Computed values

According to DFT-HSE06, Hf2Si (#140) has an electronic DOS in a window of about ±0.4 eV centered on the Fermi energy of 0.308 states/eV per atom.
At the DFT-r2SCAN level, a neutral Zr vacancy (site 2 of 2) in Zr2Ta2WC5 (#8) (30-atom cell) shows an electronic DOS in a window of about ±0.4 eV centered on the Fermi energy of 0.237 states/eV per atom.